Simulation summary

1. tetragonal BiNa3S4 in No. 121: DFT (r2SCAN) volume per atom 29.7 Å³/atom
2. tetragonal AgGaSrZn2 in No. 107: DFT (r2SCAN) density of electronic states g(E) within roughly 0.2 eV on either side of the Fermi level 0.452 states/eV per atom, direction-averaged Drude plasma frequency 5.376 eV, ħω_p,ab 5.337 eV, c-axis unscreened plasma energy 5.452 eV, direction-averaged resistivity scaling figure of merit (ρ_0λ) 13.26 10⁻¹⁶ Ω m², basal-plane ρλ 12.29 10⁻¹⁶ Ω m²
3. monoclinic Br3ClH3I2Li3 in No. 8, -0.5% (001) biaxial strain: DD-r2SCANH+SOC calculated lowest direct band-gap energy E_dir 6.803 eV
4. LiCuS in F-43m: hybrid DFT (HSE06) calculated lowest direct band-gap energy E_dir 2.276 eV
5. hexagonal AgIn5 in No. 189: DFT (r2SCAN) ρ_0 × λ (∥ c) 9.256 10⁻¹⁶ Ω m²
6. tetragonal Ba4LiZn in No. 123: PET-OMat-S (machine-learned potential) incompressibility 10 GPa
7. orthorhombic Mg2S4SeZn3 in No. 44: DFT (PBEsol) calculated lowest direct band-gap energy E_dir 2.155 eV
8. tetragonal B2Ir2LaN in No. 139, ε_[001] = +0.8%, uniaxial: r2SCAN+rVV10+SOC volume per atom 12.7 Å³/atom